{"compound": "hexagonal AlGaO₆Sc₂", "space_group": "P-6m2, hexagonal", "method": "GW (G₀W₀@PBE)", "calculated minimum direct energy gap [eV]": 5.302}
{"compound": "monoclinic ordered Hf₀.₅Zr₀.₅S₂", "space_group": "P2/m, monoclinic", "system": "+2% biaxial strain in (100), no Poisson relaxation", "method": "GGA-PBEsol", "calculated minimum direct energy gap [eV]": 0.885}
{"compound": "orthorhombic BaO₂S₂SrZn₂", "space_group": "Amm2, orthorhombic", "system": "(001)-plane biaxial strain: -2.25%", "method": "DFT-LDA", "calculated minimum direct energy gap [eV]": 2.464}
{"compound": "Ge2Sc2Te5", "space_group": "P-3m1", "method": "HSE", "calculated minimum direct energy gap [eV]": 1.130}